DFT results

* interstitial O near the interface of amorphous Al2O3 on amorphous SiO2, 2.0 Å into the amorphous Al2O3 from interface 1, bonded to 3 Al at charge +2, bonded to 4 Al at charge -2: HISS (remark: one site in one model; includes a wider rearrangement of the stack; the defect moves or rebonds away from this site; not converged with the cell's size; an unsure charge correction; the same calculation in HSE06 missed its lab check) (+1/-2) charge transition level above the VBM of amorphous Al2O3 1.88 eV